Calculated properties

When tetragonal BaCaCuZn4Ge3 (P-4m2) ((001)-plane biaxial strain: -1.5%) is calculated with PBEsol, the D(E) averaged from about 0.4 eV below to about 0.4 eV above E_F is 0.309 states/eV per atom, the elastic strain energy is 2.179 meV/atom and the average in-plane stress (tensile positive) is -1.406 GPa.
We ran HSE06 on trigonal NaBaVF6 (P312) ((0001)-plane biaxial strain: +0.5%) and found that its unit cell dimension a is 5.667 Å, its unit-cell parameter c is 5.386 Å, its mass per unit volume is 3.606 g/cc, its avg. NN distance r_NN is 2.063 Å, its minimum first-shell coordination distance d_min of F is 1.951 Å and its maximum distance from F to its first-shell neighbors is 1.951 Å.
When trigonal LaLiCdAs2 (P3m1) is calculated with LDA, the reciprocal of the direction-averaged inverse hole effective mass is 0.224 m₀.
When Zr3Sn2S3Se7 (P3m1) is calculated with LDA (remark: doubtful: it includes the strain energy of another functional's geometry), the formation energy from the elements is -1.09 eV/atom.
We ran r2SCAN on tetragonal Pb3SnSe2Te2 (P4/mmm) (-1.5% uniaxial strain parallel to [110]) and found that its unit cell dimension a is 4.432 Å, its unit-cell parameter c is 12.72 Å, its mass per unit volume is 7.665 g/cc, its avg. NN distance r_NN is 3.109 Å, its minimum first-shell coordination distance d_min of Te is 3.109 Å and its maximum distance from Te to its first-shell neighbors is 3.191 Å.
We ran r2SCAN on Ru5Rh (C2/m) and found that its D(E) averaged from about 0.4 eV below to about 0.4 eV above E_F is 0.858 states/eV per atom.
When tetragonal Mn2NiZn3 (P4/mmm) is calculated with MACE-MPA-0 (machine-learned potential), the Voigt–Reuss–Hill shear modulus is 54.00 GPa, the Young's modulus E in the Hill approximation is 139.8 GPa, the C11 is 177.0 GPa, the C12 is 54.80 GPa, the C13 is 106.6 GPa and the C33 is 133.5 GPa.
When SrBi2O6 (P-31m) (+3% uniaxial strain along [11-20], other dimensions held) is calculated with HSE06, the calculated smallest direct gap is 2.583 eV and the median energy of optical transitions is 8.323 eV.
When C8H12O4 (P-1) (at 8 GPa) is calculated with HSE06+D3(BJ), the calculated energy band gap is 4.79 eV.
We ran MACE-MPA-0 (machine-learned potential) on orthorhombic MnSn2TaO8 (Immm) and found that its volume is 12.2 Å3/atom.
When trigonal RbPdAu3C6N6 (P312) (in the KPdAu3C6N6 lattice) is calculated with vdW-DF3-opt2 (remark: doubtful: the average over energy may be far from the value at the Fermi level itself, and can even change the other way), the D(E) averaged from about 0.4 eV below to about 0.4 eV above E_F is 0.330 states/eV per atom.
When monoclinic Ga2AlB2As5 (Cm) ((010)-plane biaxial strain: +1%) is calculated with PBEsol (remark: doubtful: the gap is so narrow that the bands may be inverted), the CBM effective mass is 0.32 m₀.
When cubic Ag4HF3 (Pm-3m) is calculated with WC, the CBM effective mass is 0.41 m₀.
When tetragonal CoNi8 (I4/mmm) is calculated with EAM (force field), the Voigt–Reuss–Hill shear modulus is 83.24 GPa, the Young's modulus E in the Hill approximation is 216.3 GPa, the C11 is 317.3 GPa, the C12 is 73.63 GPa, the C13 is 148.5 GPa and the C33 is 241.8 GPa.
When tetragonal MnPt7Si2 (I4/mmm) is calculated with PET-OMat-S (machine-learned potential), the C44 is 72.00 GPa, the Voigt-Reuss-Hill Poisson ratio ν_VRH is 0.334, the polycrystalline longitudinal elastic wave velocity v_l is 4.343 km/s, the transverse elastic wave velocity in the polycrystal is 2.168 km/s and the Debye temperature Θ_D from the average sound velocity is 290.1 K.
We ran r2SCAN on orthorhombic Ta3Ru3AgAl (Pmm2) and found that its mass per unit volume is 12.97 g/cc, its avg. NN distance r_NN is 2.514 Å, its unit cell dimension a is 5.055 Å, its cell parameter along the b axis is 5.058 Å, its unit-cell parameter c is 4.911 Å and its first-shell ⟨d⟩ at the Ta site is 2.831 Å.
When trigonal Sc9Al3N2 (P-3m1) ((0001)-plane biaxial strain: -1.5%) is calculated with mBEEF, the D(E) averaged from about 0.4 eV below to about 0.4 eV above E_F is 0.757 states/eV per atom.
We ran HSE06 on tetragonal SbB4N5 (I-4) and found that its volume is 7.6 Å3/atom.
When cubic Mn3Se4 (Fd-3m) is calculated with PBEsol (remark: not the ground state), the magnetic moment per atom is 1.29 μB/atom.
Experiment gives unstrained TiSe2 (hexagonal, P-3m1) a density of 5.26 g/cm³. We ran r²SCAN+D3(BJ) on rhombohedral TiSe2 (R-3m) ((0001)-plane biaxial strain: +0.8%) and found that its unit cell dimension a is 3.563 Å, its unit-cell parameter c is 18.61 Å, its mass per unit volume is 5.011 g/cc, its avg. NN distance r_NN is 2.554 Å, its minimum first-shell coordination distance d_min of Se is 2.554 Å and its maximum distance from Se to its first-shell neighbors is 2.554 Å.
When tetragonal SrWPO2 (P4/mmm) (pressure: 4 GPa) is calculated with LDA, the calculated energy band gap is 0.00 eV.
When trigonal InGaS2 (P3m1) (in the InGaSe2 lattice) is calculated with HSEsol, the calculated energy band gap is 1.35 eV.
When orthorhombic HfNAt (Pmmn) is calculated with PET-MAD-S 1.6+D3(BJ) (machine-learned potential), the formation energy from the elements is -1.64 eV/atom.
When triclinic Cd2Hg2Te3S (P1) (-3% uniaxial strain parallel to [001]) is calculated with HSE06, the calculated energy band gap is 0.68 eV.
When hexagonal CdMoN2 (P6_3mc) is calculated with PBEsol+DMFT, the highest long-lived on-site d-electron moment in the paramagnetic (PM) phase is 0.000 μB, the max. instantaneous d moment is 1.668 μB and the quasiparticle mass renormalization is 1.042.
We ran SevenNet-l3i5 (machine-learned potential) on tetragonal Sc5OsPd4 (P4/mmm) and found that its volume is 17.9 Å3/atom.
We ran r2SCAN on tetragonal Nb3Mn2Ag (P4/mmm) and found that its bulk modulus B is 182 GPa.
We ran optB88-vdW on C2H4Sb4 (P21/c) (-1% biaxial strain in the (010) plane) and found that its D(E) averaged from about 0.4 eV below to about 0.4 eV above E_F is 0.148 states/eV per atom.
We ran PBEsol on rhombohedral CsYCl2Br2 (R3m) and found that its reciprocal of the direction-averaged inverse hole effective mass is 1.434 m₀.
We ran HISS on ScKSnS4 (Imma) and found that its calculated energy band gap is 1.70 eV.
We ran HSE06 on cubic CsLi3Ta4S12 (Im-3) and found that its strong-absorption onset (α = 10 μm⁻¹) is 0.718 eV, its spectral reflectance at 589 nm is 42.03 %, its refractive index n (λ = 589 nm) is 3.745, its extinction coefficient k at 589 nm is 1.823, its refractive index n (λ = 193 nm) is 1.674 and its extinction coefficient k at 193 nm is 0.919.
We ran PBEsol on LaRuFeSi2 (I-4m2) and found that its volume is 16.6 Å3/atom.